Task: estimate the ωB97X-D3(BJ) result for gaseous SnOCl⁻ (singlet, anion of: chlorooxotin).
Answer: zero-point energy 0.075 eV

Task: estimate the ωB97X-D3(BJ) result for gaseous ZnPh⁺ (singlet, cation of: phenylzinc).
Answer: zero-point energy 2.465 eV

Task: estimate the ωB97X-D3(BJ) result for gaseous InMe2(OH) (name: hydroxodimethylindium).
Answer: zero-point energy 2.296 eV

Task: estimate the ωB97X-D3(BJ) result for gaseous ZnH(vinyl)⁺ (doublet, cation of: hydrido(vinyl)zinc).
Answer: zero-point energy 1.228 eV, lowest harmonic vibrational frequency 140 1/cm and highest harmonic vibrational frequency 3184 1/cm

Q: What does ωB97X-D3(BJ) give for gaseous CHFI2⁻ (doublet, anion of: fluorodiiodomethane)?
A: The zero-point energy is 0.462 eV, the lowest harmonic vibrational frequency is 38 1/cm and the highest harmonic vibrational frequency is 3136 1/cm.

Q: What does ωB97X-D3(BJ) give for gaseous Ir(OH) (name: hydroxoiridium)?
A: The zero-point energy is 0.337 eV.

Task: estimate the ωB97X-D3(BJ) result for gaseous Ga(NEtMe)3⁻ (doublet, anion of: tris(ethylmethylamido)gallium).
Answer: zero-point energy 8.947 eV

Q: What does ωB97X-D3(BJ) give for gaseous TiCl(OMe)3⁻ (doublet, anion of: chlorotrimethoxotitanium)?
A: The zero-point energy is 3.375 eV.

Q: What does ωB97X-D3(BJ) give for gaseous SnMe3(acac)⁻ (doublet, anion of: (acetylacetonato)trimethyltin)?
A: The zero-point energy is 5.909 eV.

Task: estimate the ωB97X-D3(BJ) result for gaseous Mo(NtBu)H2⁺ (doublet, cation of: (tert-butylimido)dihydridomolybdenum).
Answer: zero-point energy 3.833 eV

Q: What does ωB97X-D3(BJ) give for gaseous ReO(NMe2)⁺ (quartet, cation of: (dimethylamido)oxorhenium)?
A: The zero-point energy is 2.331 eV.

Task: estimate the ωB97X-D3(BJ) result for gaseous SrCl2 (name: strontium dichloride).
Answer: zero-point energy 0.040 eV

Task: estimate the ωB97X-D3(BJ) result for gaseous MoCp(allyl)⁺ (quartet, cation of: (allyl)(cyclopentadienyl)molybdenum) (remark: a ground state's spin is unsure).
Answer: zero-point energy 4.222 eV

Task: estimate the ωB97X-D3(BJ) result for gaseous TiHF2⁺ (singlet, cation of: difluorohydridotitanium).
Answer: zero-point energy 0.303 eV

Task: estimate the ωB97X-D3(BJ) result for gaseous SnCp(OH)⁺ (doublet, cation of: (cyclopentadienyl)(hydroxo)tin).
Answer: zero-point energy 2.555 eV

Task: estimate the ωB97X-D3(BJ) result for gaseous Ga(NMe2) (name: (dimethylamido)gallium).
Answer: zero-point energy 2.216 eV